{"compound": "I* on Ru(0001)", "method": "RPBE//rev-vdW-DF2", "remark": "the same calculation in rev-vdW-DF2 missed its lab check on binding energies", "ΔG of adsorption at 200 °C and a pressure of 10 Pa, harmonic adsorbate model [eV]": -1.96, "ΔG of adsorption at 300 °C and a pressure of 10 Pa, harmonic adsorbate model [eV]": -1.75, "ΔG of adsorption at 400 °C and a pressure of 10 Pa, harmonic adsorbate model [eV]": -1.54}
{"compound": "a-InGaZnO (In:Ga:Zn = 3:1:2)", "system": "O atom (bonded to 1 Ga and 3 Zn; 2.55 Å from the defect) at an O vacancy (charge 0; the missing O was bonded to 1 In, 1 Ga and 2 Zn; nearest metals Ga at 1.8 Å, Zn at 1.9 Å, Zn at 2.4 Å, In at 2.5 Å and In at 3.4 Å)", "method": "r2SCAN meta-GGA", "remark": "such values missed their lab check; a learned potential made the glass", "¹⁷O QCC (C_Q) [MHz]": 4.49, "EFG tensor asymmetry": 0.32}
{"compound": "gas-phase dissociative ionization e⁻ + BCl3(NHMe2) → BCl3⁺ + HNMe2 + 2 e⁻", "method": "r2SCAN-D4//ωB97X-D3(BJ)", "remark": "not checked against measurements", "0 K thermochemical threshold energy [eV]": 12.43}
{"compound": "gas-phase dissociative ionization e⁻ + SeH(vinyl) → SeH⁺ + C2H3 + 2 e⁻", "method": "ωB97M-V//ωB97X-D3(BJ)", "remark": "not checked against measurements", "0 K thermochemical threshold energy [eV]": 12.83}
{"compound": "RhAl(110) slab with Al/Rh termination carrying adsorbed Al(CH3CH(CH2)CH3)(CH2CHCH2)", "method": "r2SCAN+rVV10//rev-vdW-DF2", "remark": "the same calculation in rev-vdW-DF2 missed its lab check", "reaction energy of formation from solid aluminum, gaseous CH4 and gaseous H2 [eV]": 3.93}
{"compound": "isolated slab with 6 metal-atom layers built from bulk ferroelectric Pca21 Hf0.5Zr0.5O2 in the (100) orientation", "system": "alternating hafnium and zirconium planes, polar along c, strained -3% in both in-plane directions, both faces bare", "method": "r2SCAN+rVV10", "remark": "the same calculation in HSE06 missed its lab check; the k-mesh can miss a band edge", "bulk-based ionization potential (IP) of the positive polar face [eV]": 7.97, "ionisation potential from the bulk valence band maximum at the negatively polarised face [eV]": 8.15}
{"compound": "V3B4", "space_group": "Immm, no. 71", "system": "structure optimized with r2SCAN, axes chosen so that c > b > a", "method": "PBEsol + Boltzmann transport with a constant mean free path", "remark": "not checked against measurements", "three-axis average of the transverse orbital MR at a field-mean free path product of 100 T nm [%]": 1.2, "three-axis average of the transverse orbital MR at a field-mean free path product of 1000 T nm [%]": 33, "orbital contribution to the longitudinal magnetoresistance at Bλ = 100 T nm, averaged over x, y and z [%]": 0.67, "orbital contribution to the longitudinal magnetoresistance at Bλ = 1000 T nm, averaged over x, y and z [%]": 17}
{"compound": "amorphous SiO2 with 4.1 OH per nm²", "system": "reaction O-H* + MoCl5 → O-MoCl4* + HCl at a full inhibitor layer of butyltrihydroxysilane (bound by Si(nBu)(OH)3 + H* → SiC4H11O2* + H2O; 2.8 per nm²), less one molecule per cell,, 1.45 nm² cell, gas at 10 Pa", "method": "transition-state theory on optB88-vdW//r2SCAN+rVV10", "remark": "not checked against measurements; one patch of a glass that a learned potential made; the slab has a lower form; with estimated vibrations", "log10(k/s⁻¹) from the adsorbed state at 400 °C": 3.3}
{"compound": "Pt5TlP", "space_group": "P4/mmm, no. 123", "system": "relaxed using the r2SCAN functional", "method": "r2SCAN meta-GGA", "⟨v_F⟩ [×10⁵ m/s]": 6.77}
{"compound": "oxygen vacancy located in the (21-30) 180° domain wall of wurtzite-structure ZnO", "system": "IDB* domain wall, kink-to-kink distance 2½ cells, step carried by the kinks already present, charge state q = +2, planar defect density of 1 per 89 Å² of wall", "method": "r2SCAN on r2SCAN+rVV10 geometries", "remark": "not checked against measurements; uncorrected for its images' field, which can attract the wall", "activation energy of the single wall step that crosses the defect, taken in the easier direction [eV]": 0.177, "barrier to the wall stepping through the defect in the less favourable direction [eV]": 0.180, "largest overall uphill energy for the domain wall to get past the defect, easier of the two directions [eV]": 0.730, "E_a for domain-wall motion past the defect (overall, hard direction) [eV]": 0.805}
{"compound": "the reaction BHF2* → BHF* + F* on W(110)", "method": "optB88-vdW//rev-vdW-DF2", "remark": "the same calculation in rev-vdW-DF2 missed its lab check", "activation barrier relative to the adsorbed reactant [eV]": 0.28, "transition-state energy referenced to the vapor-phase reactant [eV]": -0.87}
{"compound": "ZnInGaO4", "space_group": "R3m, no. 160", "system": "Se atom occupying an O lattice site (Se_O), uncharged defect, oxygen position with 1 Ga and 3 Zn in the first shell, ordered lattice, mean over crystal directions", "method": "PBEsol (partly with r2SCAN force constants) + T-matrix and Boltzmann transport", "remark": "the same calculation in r2SCAN missed its lab check; the real, disordered material conducts heat much less well", "threshold defect concentration (10% decrease in lattice thermal conductivity κ_lat, 300 K) [cm^-3]": 2.6e+19, "threshold defect concentration (50% decrease in lattice thermal conductivity κ_lat, 300 K) [cm^-3]": 8.2e+20}
{"compound": "the gas-phase dissociative electron attachment e⁻ + Ru(allyl)I → Ru(allyl)⁻ + I", "method": "CCSD(T)//ωB97X-D3(BJ)", "remark": "not checked against measurements; a ground state's spin is unsure; lacks the spin-orbit correction", "0 K thermochemical threshold energy [eV]": 2.81}
{"compound": "gaseous InMe3(PMe3)⁺", "system": "doublet, cation of: trimethyl(trimethylphosphine)indium", "method": "ωB97X-D3(BJ)", "zero-point energy [eV]": 5.983}
{"compound": "gas-phase dissociative ionization e⁻ + Ta(NEt)F3 → TaF3⁺ + NEt + 2 e⁻", "method": "r2SCAN-D4//ωB97X-D3(BJ)", "remark": "not checked against measurements", "0 K thermochemical threshold energy [eV]": 13.83}
{"compound": "alpha-Al2O3", "space_group": "R-3c, no. 167", "system": "Ge-H pair (Ge_Al–H_i), charge 0, C3 symmetry, local vibrational mode: the highest of 2, mainly a stretch of Ge-H", "method": "PBEsol at r2SCAN's lattice", "harm. freq. [cm^-1]": 2239}
{"compound": "C dangling bond (three Si back bonds) near the interface of SiO2 with the polar faces of 4H-SiC", "system": "0.8 Å into the 4H-SiC from interface 2, the C face, (000-1), of 4H-SiC against SiO2, total charge 0, reaction: C• + HF → C-F + H", "method": "LC-ωPBE + transition-state theory with a kT/h prefactor", "remark": "one path at one site in one model; not checked against measurements", "log10 of the zero-point-energy-corrected forward reaction frequency in Hz (s⁻¹) at 125 °C": -29.5, "log10 of the zero-point-energy-corrected forward reaction frequency in Hz (s⁻¹) at 400 °C": -11.9, "log10 of the ZPE-corrected reverse rate constant in s⁻¹ at 125 °C": -1.1, "log10 of the ZPE-corrected reverse rate constant in s⁻¹ at 400 °C": 4.8}
{"compound": "O-vacancy defect near the interface of an amorphous Al2O3 film on amorphous SiO2", "system": "at a depth of 1.2 Å in amorphous Al2O3 from interface 2, 2-fold coordinated by Al", "method": "HSE06 hybrid DFT", "remark": "one site in one model", "total spin magnetic moment (q = 0) [μB]": 0.00, "smallest Al-Al interatomic distance across the vacant site (charge state 0) [Å]": 2.65}
{"compound": "the gas-phase dissociative ionization e⁻ + EtSH → CH2CH2SH + H⁺ + 2 e⁻", "system": "parent molecule: ethanethiol", "method": "CCSD(T)//ωB97X-D3(BJ)", "remark": "not checked against measurements", "0 K thermochemical threshold energy [eV]": 17.87}
{"compound": "the gas-phase reaction Fe(EtCp)2 → Fe(EtCp) + EtCp", "method": "r2SCAN-D4//PBE0-D3(BJ)", "remark": "not checked against measurements; a ground state's spin is unsure", "reaction enthalpy for bond cleavage at 298 K [kJ/mol]": 447.4}
{"compound": "the gas-phase reaction Al(N(CH3)2)2Br → AlH(N(CH3)2)Br + CH3NCH2", "method": "ωB97M-V//PBE0-D3(BJ)", "remark": "not checked against measurements", "reaction enthalpy at 298 K [kJ/mol]": 166.2}
{"compound": "hexagonal MgB2", "method": "TASK", "remark": "not checked against measurements", "ballistic-limit conductance per cross-sectional area, current crossing the (0001) plane [×10¹⁵ S/m²]": 0.634, "ballistic-limit conductance per cross-sectional area, current crossing the (10-10) plane [×10¹⁵ S/m²]": 0.820, "ballistic-limit conductance per cross-sectional area, current crossing the (11-20) plane [×10¹⁵ S/m²]": 0.833, "ballistic-limit conductance per cross-sectional area, current crossing the (10-11) plane [×10¹⁵ S/m²]": 0.778, "ballistic conductance per area, mean over all planes [×10¹⁵ S/m²]": 0.782}
{"compound": "unsupported 3-cation-layer ZrO2 (111) slab cleaved from the monoclinic P21/c phase", "system": "O → 2 F substitution, 4 per 49 Å² on each side", "method": "PBEsol on r2SCAN+rVV10 geometries", "remark": "not checked against measurements", "surface energy (mean of both faces, relative to the crystal and free HF and H2O at 0 K) [J/m2]": -0.73, "E − E_ref (ref.: bulk monoclinic P21/c with isolated HF and H2O at 0 K) [meV per cation]": -377.4, "ΔE per O → 2 F exchange vs. the bare slab (HF in, H2O out, negative if favorable) [eV]": -1.542, "unsigned vacuum potential jump ΔV_vac between opposite faces [eV]": 0.00}
{"compound": "gas-phase dissociation Et2S → CH3CH2SCH2 + CH3", "system": "parent molecule: diethyl sulfide", "method": "B2GP-PLYP-D3(BJ)//ωB97X-D3(BJ)", "remark": "not checked against measurements", "dissociation energy at 0 K [eV]": 3.35}
{"compound": "Si adatom on Si-terminated fluorite NiSi2(311)", "system": "unreconstructed, termination with the lowest surface energy", "method": "RPBE + transition-state theory with r2SCAN vibrations", "remark": "the same calculation in r2SCAN missed its lab check on pure metals' adatoms; a lower path may exist; this ideal face wouldn't be stable in equilibrium", "log10 of the single-defect diffusivity transverse to [0-11] in cm² s⁻¹ at 300 °C": -10.6}
{"compound": "gas-phase formation of GaH(CH3)2 and Si(CH3)4 from Ga(CH3)3 and SiH(CH3)3 via ligand exchange", "method": "transition-state theory with Eckart tunneling on ωB97M-V//ωB97X-D3(BJ)", "remark": "not checked against measurements", "log10 of the per-collision reaction probability at 100 °C in the high-pressure limit": -22.9, "log10 of the per-collision reaction probability at 200 °C in the high-pressure limit": -19.3, "log10 of the per-collision reaction probability at 300 °C in the high-pressure limit": -17.0, "log10 of the per-collision reaction probability at 400 °C in the high-pressure limit": -15.4}
{"compound": "Al2Sc", "space_group": "Fd-3m", "system": "Al on Sc's site", "method": "r2SCAN meta-GGA", "relaxation volume V_rel calculated with a supercell of 192 lattice sites [Å^3]": -3.6, "d_min(defect–Al) [Å]": 3.16, "Q_Bader(Al), defect atom [e]": 0.00}
{"compound": "P-substituted RuAl(100) (Al-terminated, one Al → P, site depth 2.8 Å)", "method": "rev-vdW-DF2", "remark": "this method missed its lab check on pure metals", "energy change on replacing one aluminum atom with phosphorus drawn from gaseous PH3 less 3/2 H2, the removed atom going to solid aluminum [eV]": -0.07, "segregation energy ΔE_seg referenced to a like site 5.8 Å beneath the surface (negative values favour this site) [eV]": 0.37}
{"compound": "4H-SiC", "system": "diffusion of C-site N via C vacancies, path: the lowest for long-range travel within one plane, charge +2", "method": "r2SCAN meta-GGA", "remark": "the pair may not be bound; not checked against measurements", "migration barrier [eV]": 4.36}
{"compound": "reaction Rh(acac)(cod)* → Rh(acac)* + cod* on Rh(111) precovered with 2.5 CH3 per nm²", "system": "1.57 nm² cell, acac: acetylacetonate, cod: 1,5-cyclooctadiene", "method": "r2SCAN+rVV10//rev-vdW-DF2", "remark": "the same calculation in rev-vdW-DF2 missed its lab check on clean surfaces' barriers; the search may have missed a lower arrangement of the layer; DFT didn't follow the whole path; the slab's lower magnetic state isn't used", "transition-state energy referenced to the vapor-phase reactant [eV]": -1.26}
{"compound": "3-atom Ag cluster on the TiN(111) surface terminated with a monolayer of O substituting for the next N layer", "system": "most stable cluster geometry obtained, surface reaction not included", "method": "r2SCAN+rVV10", "remark": "this method missed its lab check; an idealized termination", "average adatom–adatom binding energy per atom of the cluster, isolated-adatom reference (positive = attractive) [eV]": 0.59, "reaction energy for cluster(N) → cluster(N−1) + isolated adatom, all adsorbed [eV]": 1.54, "formation energy per metal atom (reference: bulk metal) [eV]": 1.29, "binding energy per atom relative to free atoms (positive = bound) [eV]": 1.88}
{"compound": "YAu", "space_group": "Cmcm, no. 63", "system": "at the r2SCAN equilibrium geometry, lattice constants ordered a < c < b", "method": "LAK + Boltzmann transport with a constant mean free path", "remark": "the same calculation in r2SCAN missed its lab check; the mean Hall coefficient's sign depends on the scattering that is assumed", "ordinary R_H at 295 K (H ∥ a, low-field limit, negative if electron-like) [×10⁻¹⁰ m³/C]": -1.47, "ordinary Hall effect (OHE) coefficient in a weak b-axis magnetic field at 295 K (negative for electrons) [×10⁻¹⁰ m³/C]": 0.335, "low-field ordinary Hall coefficient R_H at 295 K for B ∥ c [×10⁻¹⁰ m³/C]": 1.81, "direction-averaged initial slope dρ_H/dB of the ordinary Hall resistivity at 295 K (negative if electron-like) [×10⁻¹⁰ m³/C]": 0.227}